First-principles data

Compound	Symmetry	Theory	Remark	Result	lab value
CdHfN2	R-3m	GAM	-	Hill shear modulus 56.41 GPa; Young's modulus (Voigt–Reuss–Hill average) 151.2 GPa; elastic constant C11 344.6 GPa; elastic constant C12 95.11 GPa; elastic constant C13 76.06 GPa	-
AlN	Fm-3m	r2SCAN meta-GGA	-	Hill shear modulus 244.0 GPa; Young's modulus (Voigt–Reuss–Hill average) 566.8 GPa; elastic constant C11 477.0 GPa; elastic constant C12 179.7 GPa; elastic constant C44 340.2 GPa; Hill-averaged Poisson ratio 0.161	AlN (P63mc): shear modulus = 127 GPa (ceramic); AlN (hexagonal, P63mc): Young's modulus = 350 GPa (ceramic, approximate), Poisson's ratio = 0.25 (ceramic)
SrCoS2O8	C2/m, No. 12	DFT (PBEsol)	-	Hill shear modulus 25.75 GPa; Young's modulus (Voigt–Reuss–Hill average) 67.24 GPa; largest local spin magnetic moment μ_spin 2.547 μB; Hill-averaged Poisson ratio 0.305; aggregate compressional wave velocity VP 5.032 km/s; polycrystalline transverse sound velocity 2.663 km/s	-
Rb3TaSe2Po2	Fmm2	PET-MAD-S 1.6 (machine-learned potential)	-	Hill shear modulus 4.59 GPa; Young's modulus (Voigt–Reuss–Hill average) 12.38 GPa; Hill-averaged Poisson ratio 0.349; aggregate compressional wave velocity VP 1.957 km/s; polycrystalline transverse sound velocity 0.943 km/s; ΘD (elastic) 91.70 K	-
NiCuBi2	P-3m1, No. 164	PET-OMat-S (machine-learned potential)	-	Hill shear modulus 33.24 GPa; Young's modulus (Voigt–Reuss–Hill average) 86.83 GPa; elastic constant C11 117.2 GPa; elastic constant C12 57.74 GPa; elastic constant C13 52.14 GPa; elastic constant C33 114.0 GPa	-
HfTeH2	R3m, No. 160	DFT (PBEsol)	-	Hill shear modulus 66.79 GPa; Young's modulus (Voigt–Reuss–Hill average) 164.0 GPa; elastic constant C11 216.9 GPa; elastic constant C12 52.18 GPa; elastic constant C13 35.59 GPa	-
Ba2Ag6AlGa3	P-6m2	PET-OMat-S (machine-learned potential)	-	Hill shear modulus 19.55 GPa; Young's modulus (Voigt–Reuss–Hill average) 52.18 GPa; elastic constant C11 70.38 GPa; elastic constant C12 39.81 GPa; elastic constant C13 40.10 GPa; elastic constant C33 96.21 GPa	-
WRuAl	I4mm	PET-MAD-S 1.6 (machine-learned potential)	-	Hill shear modulus 107.4 GPa; Young's modulus (Voigt–Reuss–Hill average) 273.0 GPa; elastic constant C11 333.5 GPa; elastic constant C12 126.8 GPa; elastic constant C13 152.5 GPa; elastic constant C33 263.2 GPa	-
Ga2AlAs3	Cmc21, No. 36	PET-OMAD-S+D3(BJ) (machine-learned potential)	-	Hill shear modulus 35.62 GPa; Young's modulus (Voigt–Reuss–Hill average) 90.88 GPa; ω_max(Γ) of the simulation cell 371.9 cm⁻¹; Hill-averaged Poisson ratio 0.276; hardness (Vickers, empirical estimate) 5.378 GPa; aggregate compressional wave velocity VP 4.844 km/s	-
TiSe2Cl2	P-1, No. 2	PET-OMAD-S+D3(BJ) (machine-learned potential)	-	Hill shear modulus 20.99 GPa; Young's modulus (Voigt–Reuss–Hill average) 52.37 GPa; Hill-averaged Poisson ratio 0.247	-
AgBO2	I-42d, No. 122	rev-vdW-DF2	-	Hill shear modulus 82.24 GPa; Young's modulus (Voigt–Reuss–Hill average) 217.0 GPa; Hill-averaged Poisson ratio 0.319; aggregate compressional wave velocity VP 6.783 km/s; polycrystalline transverse sound velocity 3.497 km/s	-
Ba2AlTaO6	P4/mmm, No. 123	DFT (PBEsol)	-	Hill shear modulus 114.3 GPa; Young's modulus (Voigt–Reuss–Hill average) 280.8 GPa; Hill-averaged Poisson ratio 0.228; aggregate compressional wave velocity VP 6.547 km/s; polycrystalline transverse sound velocity 3.887 km/s	-
Rb3AgF4	Immm, No. 71	PET-MAD-S 1.6 (machine-learned potential)	-	Hill shear modulus 7.17 GPa; Young's modulus (Voigt–Reuss–Hill average) 19.95 GPa; ω_max(Γ) of the simulation cell 327.9 cm⁻¹; Hill-averaged Poisson ratio 0.392; aggregate compressional wave velocity VP 3.015 km/s; polycrystalline transverse sound velocity 1.273 km/s	-
Li2CdGeBr6	R3	PET-OMat-S (machine-learned potential)	-	Hill shear modulus 10.51 GPa; Young's modulus (Voigt–Reuss–Hill average) 27.67 GPa; elastic constant C11 38.83 GPa; elastic constant C12 18.15 GPa; elastic constant C13 17.74 GPa; elastic constant C33 42.01 GPa	-
In3Al2P3Sb2	Imm2, No. 44	MACE-MPA-0 (machine-learned potential)	-	Hill shear modulus 26.27 GPa; Young's modulus (Voigt–Reuss–Hill average) 69.11 GPa; ω_max(Γ) of the simulation cell 397.1 cm⁻¹; Hill-averaged Poisson ratio 0.316; hardness (Vickers, empirical estimate) 3.967 GPa; aggregate compressional wave velocity VP 4.650 km/s	-
Mg3Pd2AuGa3	P-62m, No. 189	PET-OMat-S (machine-learned potential)	-	Hill shear modulus 32.28 GPa; Young's modulus (Voigt–Reuss–Hill average) 85.28 GPa; elastic constant C11 145.2 GPa; elastic constant C12 64.24 GPa; elastic constant C13 65.33 GPa; elastic constant C33 77.48 GPa	-
Sc3Cu4Si2	P-62m	PET-MAD-S 1.6 (machine-learned potential)	-	Hill shear modulus 62.58 GPa; Young's modulus (Voigt–Reuss–Hill average) 156.8 GPa; elastic constant C11 172.4 GPa; elastic constant C12 52.19 GPa; elastic constant C13 81.49 GPa; elastic constant C33 180.6 GPa	-
TiCo2Pt	P4/mmm	SevenNet-l3i5 (machine-learned potential)	-	Hill shear modulus 71.49 GPa; Young's modulus (Voigt–Reuss–Hill average) 192.0 GPa; elastic constant C11 296.8 GPa; elastic constant C12 165.7 GPa; elastic constant C13 166.2 GPa; elastic constant C33 249.5 GPa	-
TaNbRu6	P4/mmm	PET-OMAD-S (machine-learned potential)	-	Hill shear modulus 121.0 GPa; Young's modulus (Voigt–Reuss–Hill average) 317.4 GPa; elastic constant C11 385.6 GPa; elastic constant C12 227.3 GPa; elastic constant C13 227.2 GPa; elastic constant C33 384.8 GPa	-
Ir2NiAg2	R-3m, No. 166	PET-OMat-S (machine-learned potential)	-	Hill shear modulus 73.76 GPa; Young's modulus (Voigt–Reuss–Hill average) 194.8 GPa; elastic constant C11 337.7 GPa; elastic constant C12 136.5 GPa; elastic constant C13 104.9 GPa; elastic constant C33 272.5 GPa	-
PbB2S4	I422, No. 97	PET-OMAD-S (machine-learned potential)	-	Hill shear modulus 27.19 GPa; Young's modulus (Voigt–Reuss–Hill average) 69.55 GPa; elastic constant C11 78.16 GPa; elastic constant C12 36.20 GPa; elastic constant C13 24.20 GPa; elastic constant C33 161.6 GPa	-
KSeO4	P-1, No. 2	MACE-MPA-0 (machine-learned potential)	-	Hill shear modulus 8.36 GPa; Young's modulus (Voigt–Reuss–Hill average) 21.47 GPa; ω_max(Γ) of the simulation cell 838.8 cm⁻¹; Hill-averaged Poisson ratio 0.283; aggregate compressional wave velocity VP 3.176 km/s; polycrystalline transverse sound velocity 1.746 km/s	-
Li2SiSeS2	Cc, No. 9	SevenNet-l3i5 (machine-learned potential)	-	Hill shear modulus 13.35 GPa; Young's modulus (Voigt–Reuss–Hill average) 34.50 GPa; ω_max(Γ) of the simulation cell 553.9 cm⁻¹; mixing enthalpy with respect to Cc Li2SiSe3 and Cc Li2SiS3 -6.553 meV atom⁻¹; Hill-averaged Poisson ratio 0.292; aggregate compressional wave velocity VP 4.357 km/s	-
TiAu5	P-62m, No. 189	HISS	-	Hill shear modulus 39.39 GPa; Young's modulus (Voigt–Reuss–Hill average) 109.1 GPa; elastic constant C11 237.8 GPa; elastic constant C12 160.6 GPa; elastic constant C13 104.0 GPa; elastic constant C33 225.3 GPa	-
Ba4As2HBr	R-3m, No. 166	PET-OMAD-S (machine-learned potential)	-	Hill shear modulus 13.72 GPa; Young's modulus (Voigt–Reuss–Hill average) 34.35 GPa; elastic constant C11 43.86 GPa; elastic constant C12 16.87 GPa; elastic constant C13 15.59 GPa; elastic constant C33 28.76 GPa	-
AgCuAl2	Pmm2, No. 25	PET-OMAD-S (machine-learned potential)	-	Hill shear modulus 18.42 GPa; Young's modulus (Voigt–Reuss–Hill average) 52.21 GPa; Hill-averaged Poisson ratio 0.417; aggregate compressional wave velocity VP 4.507 km/s; polycrystalline transverse sound velocity 1.697 km/s; ΘD (elastic) 234.4 K	-
Mg4ZnGa	I422, No. 97	PET-OMat-S (machine-learned potential)	-	Hill shear modulus 14.73 GPa; Young's modulus (Voigt–Reuss–Hill average) 40.05 GPa; elastic constant C11 61.53 GPa; elastic constant C12 38.52 GPa; elastic constant C13 39.19 GPa; elastic constant C33 73.84 GPa	-
TiNiSi	P63mc	PET-OMat-S (machine-learned potential)	-	Hill shear modulus 91.58 GPa; Young's modulus (Voigt–Reuss–Hill average) 231.2 GPa; elastic constant C11 309.5 GPa; elastic constant C12 117.7 GPa; elastic constant C13 109.2 GPa; elastic constant C33 202.6 GPa	-
ZnFeP2O7	P1, No. 1	DFT (PBEsol)	-	Hill shear modulus 40.69 GPa; Young's modulus (Voigt–Reuss–Hill average) 104.5 GPa; ω_max(Γ) of the simulation cell 1094 cm⁻¹; largest local spin magnetic moment μ_spin 3.353 μB; Hill-averaged Poisson ratio 0.284; aggregate compressional wave velocity VP 5.829 km/s	-
Zr2TiMnAl3	P6mm, No. 183	SevenNet-l3i5 (machine-learned potential)	doubtful: this method may have relaxed the cell to another structure than the given one	Hill shear modulus 50.99 GPa; Young's modulus (Voigt–Reuss–Hill average) 134.2 GPa; elastic constant C11 187.2 GPa; elastic constant C12 92.17 GPa; elastic constant C13 74.61 GPa; elastic constant C33 234.8 GPa	-
HfRhPtGa	I-4m2, No. 119	PET-OMat-S (machine-learned potential)	-	Hill shear modulus 36.16 GPa; Young's modulus (Voigt–Reuss–Hill average) 101.7 GPa; elastic constant C11 198.0 GPa; elastic constant C12 194.2 GPa; elastic constant C13 142.2 GPa; elastic constant C33 276.1 GPa	-
Pt2AgB	P-3m1, No. 164	SevenNet-0 (machine-learned potential)	-	Hill shear modulus 14.79 GPa; Young's modulus (Voigt–Reuss–Hill average) 42.28 GPa; elastic constant C11 120.6 GPa; elastic constant C12 110.1 GPa; elastic constant C13 81.12 GPa; elastic constant C33 119.3 GPa	-